Simulation summary

| Crystal | System | Method | Remark | Reaction energy for separately adsorbed reactants and products [eV] |
|---|---|---|---|---|
| reaction MoO2(acac)* → MoO(acac)* + O* on Mo(111) | acac: acetylacetonate | optB88-vdW//rev-vdW-DF2 | this method puts whole depositions too far uphill | -0.08 |